Computed values

Formula; System; Functional; Remark; Result
substitutional nitrogen impurity (N_O) in amorphous InGaZnO4 prepared by melt quenching at 270 K/ps; O site, original bond lengths Ga–O 1.90 Å, Zn–O 1.98 and 2.05 Å, In–O 2.19 Å; HISS; "a learned potential made the glass; not checked against measurements, and a related check on crystals missed; a single hole may be bound too weakly; one site in one model"; "(+/0) charge transition level below the CBM 1.22 eV; (0/-) charge transition level below the CBM 1.15 eV; (+/0) charge transition level above the VBM 2.34 eV; (0/-) charge transition level above the VBM 2.42 eV"
nitrogen incorporated in place of oxygen in an amorphous In-Zn-O network (In-to-Zn ratio of 1 to 3); first shell of the O site before the defect is introduced: Zn at 2.02 Å, In at 2.11, 2.11 and 2.45 Å; DD-PBE0; "a learned potential made the glass; not checked against measurements, and a related check on crystals missed; a single hole may be bound too weakly; one site in one model"; "(+/0) charge transition level below the CBM 0.95 eV; (0/-) charge transition level below the CBM 0.70 eV; (+/0) charge transition level above the VBM 1.83 eV; (0/-) charge transition level above the VBM 2.07 eV"
F_O in a-Ga2O3; at an O site with original Ga–O bond lengths of 1.86, 1.89 and 1.96 Å; HSE06 (relaxed in HSE06); "a learned potential made the glass; not checked against measurements; one site in one model; includes a lasting rearrangement of the glass"; (+/-) charge transition level below the CBM -0.05 eV
interstitial oxygen in amorphous indium gallium oxide (In:Ga = 1:5); at a site where it relaxes in charge state 0 to a peroxide ion, with O–Ga bonds of 1.93 and 2.01 Å on one O and 1.94 and 2.18 Å on the other; DD-PBE0; "a learned potential made the glass; not checked against measurements, and a related check on crystals missed; a single hole may be bound too weakly; one site in one model"; "(0/-) charge transition level below the CBM 1.41 eV; (-/2-) charge transition level below the CBM 2.40 eV; (0/-) charge transition level above the VBM 2.97 eV; (-/2-) charge transition level above the VBM 1.98 eV"
N on O's site in amorphous In-Ga-Zn oxide (In:Ga:Zn = 4:1:1); at an O site originally bonded to In at 2.14 Å, In at 2.18 Å, In at 2.24 Å, In at 2.40 Å; HSE06; "a learned potential made the glass; not checked against measurements, and a related check on crystals missed; a single hole may be bound too weakly; one site in one model"; "(+/0) charge transition level below the CBM 0.60 eV; (0/-) charge transition level below the CBM 0.59 eV; (+/0) charge transition level above the VBM 1.51 eV; (0/-) charge transition level above the VBM 1.52 eV"
single F-for-O substitution in an amorphous oxide with cation composition In:Ga:Zn = 3:1:1; at an O position whose bonds measured 2.00 and 2.06 Å to Zn and 2.12 and 2.21 Å to In before the defect was created; HISS; "a learned potential made the glass; not checked against measurements; one site in one model; in a larger cell the conduction band may take its electrons"; (+/-) charge transition level below the CBM -0.77 eV
Co_N in free-standing monolayer h-BN; -; r2SCAN+rVV10; "the conduction band edge is a weakly bound state; such values missed their lab check"; "(+/0) charge transition level below the CBM 4.71 eV; (0/-) charge transition level below the CBM 0.95 eV"
interstitial H in a non-crystalline In-Ga-Zn mixed oxide (In:Ga:Zn = 5:1:3 by moles of metal); averaged over samples; DD-PBE0; "a learned potential made the glass; not checked against measurements; some of its traps are shallow in r2SCAN, and may ionise in a larger cell"; energy separation E_C − E_T for the +1/-1 transition between the lowest-energy sites of the two charge states -0.63 eV
interstitial O in a non-crystalline In-Ga-Zn mixed oxide (In:Ga:Zn = 3:2:1 by moles of metal); site-averaged; r2SCAN; "a learned potential made the glass; not checked against measurements, and a related check on crystals missed; the RPA puts such levels lower in energy"; (0/2-) charge transition level below the CBM 0.65 eV
interstitial O in amorphous In-Ga-Zn oxide (In:Ga:Zn = 2:1:3); at a site where it rests at charge 0 as a peroxide ion, with O bonded to Zn at 2.14 Å, In at 2.27 Å, In at 2.34 Å, and O bonded to Zn at 2.06 Å, Zn at 2.07 Å, Ga at 2.23 Å; DD-PBE0; "a learned potential made the glass; not checked against measurements, and a related check on crystals missed; a single hole may be bound too weakly; one site in one model"; "(0/-) charge transition level below the CBM -0.02 eV; (0/-) charge transition level above the VBM 3.03 eV"
nitrogen incorporated in place of oxygen in an amorphous Ga-Zn-O network (Ga-to-Zn ratio of 1 to 5); O site, first-shell Zn at 1.90, 1.95, 1.99 and 2.06 Å in the undefected cell; r2SCAN; "a learned potential made the glass; not checked against measurements, and a related check on crystals missed; a single hole may be bound too weakly; one site in one model; the holes would rather be in the valence band"; "(+/0) charge transition level below the CBM 1.37 eV; (+/0) charge transition level above the VBM -0.07 eV"
single F-for-O substitution in an amorphous oxide with cation composition In:Ga:Zn = 2:1:1; at an O position whose bonds measured 1.91 and 1.95 Å to Zn and 2.13 and 2.14 Å to In before the defect was created; r2SCAN; "a learned potential made the glass; not checked against measurements; one site in one model; may include the glass's own relaxation; in a larger cell the conduction band may take its electrons; includes a lasting rearrangement of the glass"; (+/-) charge transition level below the CBM -0.73 eV
interstitial O2 in amorphous In-Ga-O (In:Ga = 1:1); site bordering a void, geometry at charge 0: spin-triplet O2, both O atoms without metal bonds; HSE06; "a learned potential made the glass; not checked against measurements, and a related check on crystals missed; one site in one model; includes a lasting rearrangement of the glass"; "(0/2-) charge transition level below the CBM 0.66 eV; (-/2-) charge transition level below the CBM 1.05 eV"
single Cl-for-O substitution in an amorphous oxide with cation composition In:Ga:Zn = 2:3:1; oxygen site, original nearest neighbors: Ga 1.83 Å, In 2.01 Å, In 2.33 Å; DD-PBE0; "a learned potential made the glass; not checked against measurements; one site in one model; the ion has left its site, so it's more like an interstitial near a neutral vacancy"; (+/-) charge transition level below the CBM 0.37 eV
F on O's site in amorphous In-Ga oxide (In:Ga = 1:2); at an O site originally bonded to Ga at 1.84 Å, In at 2.11 Å, In at 2.19 Å; DD-PBE0; "a learned potential made the glass; not checked against measurements; one site in one model"; (+/-) charge transition level below the CBM 0.18 eV
Cl on O's site in amorphous In-Ga oxide (In:Ga = 2:1); at an O site originally bonded to Ga at 1.85 Å, In at 2.17 Å, In at 2.18 Å, Ga at 2.23 Å; HSE06 (relaxed in HSE06); "a learned potential made the glass; not checked against measurements; one site in one model"; (+/-) charge transition level below the CBM -0.82 eV
one H sitting in an O vacancy of amorphous In-Zn oxide having In:Zn = 1:2; local coordination 4 Zn, mean of 3 sites; HSE06; "a learned potential made the glass; not checked against measurements; the RPA puts such levels lower in energy; some of its traps are shallow in r2SCAN, and may ionise in a larger cell"; (+/-) charge transition level below the CBM -1.14 eV
V_O defect in amorphous In-Zn oxide, In/Zn = 1/1; averaged over samples; HSE06; "a learned potential made the glass; not checked against measurements; the RPA puts such levels lower in energy; some of its traps are shallow in r2SCAN, and may ionise in a larger cell"; energy separation E_C − E_T for the +2/0 transition between the lowest-energy sites of the two charge states -0.37 eV
oxygen vacancy in amorphous In–Ga–Zn–O (In:Ga:Zn = 1:3:6); number of atoms: 154, sample index: 8; DD-PBE0; "a learned potential made the glass; not checked against measurements"; energy separation E_C − E_T for the +2/0 transition between the lowest-energy sites of the two charge states 0.45 eV
F on O's site in amorphous Ga-Zn oxide (Ga:Zn = 2:1); at an O site originally bonded to Ga at 1.85 Å, Ga at 2.03 Å, Zn at 2.12 Å, Zn at 2.15 Å; HSE06 (relaxed in HSE06); "a learned potential made the glass; not checked against measurements; one site in one model; includes a lasting rearrangement of the glass"; (+/-) charge transition level below the CBM -0.49 eV
an interstitial O2 molecule in amorphous In-Ga-Zn oxide (In:Ga:Zn = 5:1:6); at a site beside a void where it rests at charge 0 as a triplet O2 molecule, with O bonded to Zn at 2.33 Å, and O bonded to In at 2.56 Å; HISS; "a learned potential made the glass; not checked against measurements, and a related check on crystals missed; one site in one model; includes a lasting rearrangement of the glass"; "(0/-) charge transition level below the CBM 1.12 eV; (-/2-) charge transition level below the CBM 0.91 eV"
interstitial O2 molecule in 4:2:3 amorphous In-Ga-Zn oxide (ratio In:Ga:Zn); site bordering a void, geometry at charge 0: spin-triplet O2, both O atoms without metal bonds; HSE06; "a learned potential made the glass; not checked against measurements, and a related check on crystals missed; one site in one model"; "(0/2-) charge transition level below the CBM 0.75 eV; (0/-) charge transition level below the CBM 1.03 eV; (-/2-) charge transition level below the CBM 0.47 eV"
chlorine incorporated in place of oxygen in an amorphous Ga-Zn-O network (Ga-to-Zn ratio of 1 to 2); first shell of the O site before the defect is introduced: Ga at 1.85 Å, Zn at 1.97, 2.02 and 2.12 Å; r2SCAN; "a learned potential made the glass; not checked against measurements; one site in one model; the ion has left its site, so it's more like an interstitial near a neutral vacancy"; (+/-) charge transition level below the CBM -0.26 eV
nitrogen incorporated in place of oxygen in an amorphous In-Ga-O network (In-to-Ga ratio of 3 to 1); first shell of the O site before the defect is introduced: Ga at 2.01 Å, In at 2.07, 2.08 and 2.28 Å; HSE06; "a learned potential made the glass; not checked against measurements, and a related check on crystals missed; the RPA puts such levels lower in energy; one site in one model"; (+/-) charge transition level below the CBM 0.60 eV